Computed values

a-HfO₂ slab with 6.7 surface OH per nm², reaction O-[C3H9Si]* + ZrCl4 → O-ZrCl3* + [C3H9Si]Cl at a full inhibitor layer of (dimethylamino)trimethylsilane (bound by SiMe3(NMe2) + H* → SiC3H9* + C2H7N; 2.5 per nm²), lateral cell area 1.19 nm², under 10 Pa of gas | transition-state theory on rev-vdW-DF2//r2SCAN+rVV10 (remark: not checked against measurements; one patch of a glass that a learned potential made; with estimated vibrations) | base-10 logarithm of the unimolecular rate constant from the adsorbed state in s⁻¹ at 250 °C: 2.8
bare Cu(111), reaction [C2H3O2]* + Hf(OiPr)4 → OiPr* + [C2H3O2]Hf(OiPr)3* (Hf(OiPr)4 = tetraisopropoxohafnium) at a full inhibitor layer of acetic acid (bound by AcOH → C2H3O2* + ½ H2; 6.7 per nm²), less one molecule per cell,, 1.48 nm² cell, gas at 10 Pa | transition-state theory on rev-vdW-DF2//r2SCAN+rVV10 (remark: not checked against measurements; an unconfirmed saddle; with estimated vibrations) | base-10 logarithm of the unimolecular rate constant from the adsorbed state in s⁻¹ at 250 °C: 3.0
a-SiO₂ slab with 4.1 surface OH per nm², reaction O-H* + RuCpEt(CO)2 → O-RuEt(CO)2* + CpH (RuCpEt(CO)2 = dicarbonyl(cyclopentadienyl)(ethyl)ruthenium) at a full inhibitor layer of bis(dimethylamino)dimethylsilane (bound by SiMe2(NMe2)2 + H* → SiC4H12N* + C2H7N; 2.1 per nm²), less one molecule per cell,, lateral cell area 1.45 nm², under 10 Pa of gas | transition-state theory on optB88-vdW//r2SCAN+rVV10 (remark: not checked against measurements; one patch of a glass that a learned potential made; the reference layer relaxed to a lower form; the slab has a lower form; with estimated vibrations) | base-10 logarithm of the unimolecular rate constant from the adsorbed state in s⁻¹ at 250 °C: -6.4
bare Ru(0001) surface, reaction Hf(MeCp)2Me2 → Hf(MeCp)2Me* + Me* (Hf(MeCp)2Me2 = dimethylbis(methylcyclopentadienyl)hafnium), lateral cell area 1.57 nm², under 10 Pa of gas | transition-state theory on rev-vdW-DF2//r2SCAN+rVV10 (remark: this method missed its lab check on sticking probabilities; a higher saddle may lie on the way; a lower path may exist; the adsorbed molecule has a nearly broken bond; with estimated vibrations) | base-10 logarithm of the unimolecular rate constant from the adsorbed state in s⁻¹ at 250 °C: 10.7